{"compound": "rhombohedral zinc indium gallium oxide (Zn3InGaO6)", "space_group": "No. 160", "system": "vacant gallium site, optimal growth conditions for forming the defect", "method": "r²SCAN with HSE06 band edges", "formation energy with Fermi level at valence band top (charge +1) [eV]": 4.89, "formation energy with Fermi level at valence band top (charge -1) [eV]": 6.94, "formation energy with Fermi level at valence band top (charge -2) [eV]": 7.31, "formation energy with Fermi level at valence band top (charge -3) [eV]": 9.04}